Simulation summary

compound  space group  system  functional  remark  equilibrium activation energy for diffusion by the vacancy mechanism, relative to its most stable site [eV]
Au  Fm-3m  Co dissolved  optB86b-vdW on r2SCAN geometries  the same calculation in r2SCAN missed its lab check on differences between solutes  1.37
Os  P6_3/mmc  Zn dissolved  optB86b-vdW on r2SCAN geometries  the same calculation in r2SCAN missed its lab check on differences between solutes  5.80